Task: estimate the result of a mean-field microkinetic model on rev-vdW-DF2 (worse than guessing on published processes) for Ir thermal ALD (Ir(EtCp)(COD)/purge/O3/purge/H2/purge) on Ir(211) (doses: 10 Pa for 2 s then 100 Pa for 10 s then 100 Pa for 10 s, with 5 s purges, cod: 1,5-cyclooctadiene) (remark: this model missed its lab check; every site acts as a step edge in the model; the precursor already loosens a ligand as it lands; the model has no sink for the precursor's carbon, so any that stays limits growth; no growth of Ir; that may be false, as this functional puts deposition too far uphill; not yet steady).
Answer: net Ir growth per cycle (300 °C) 0.026 atoms/nm²